At the r2SCAN with HSE06 band edges level, the AlGaN₂(0001)/HfNi₂Ga interface (remark: this method failed its lab check) shows an electron barrier of 1.17 eV and a hole barrier of 3.01 eV.
At the r2SCAN+rVV10 level, the orthorhombic perovskite-structured YAlO₃(001)/Pt(111) interface (remark: this method failed a lab check: a work of adhesion's change between two substrates) shows a work of separation of 1.54 J/m², a work of adhesion (at most twice the metal's surface energy) of 1.54 J/m² and a contact angle of 105 degrees.
According to r2SCAN with hybrid band edges, a film of a-Zr₀.₉La₀.₁O₁.₉₅ on 4H-SiC (remark: a learned potential made the glass) has a hole barrier of 2.153 eV.
According to r2SCAN meta-GGA, AuCu on AlN(000-1) has an interface energy of 1.81 J/m².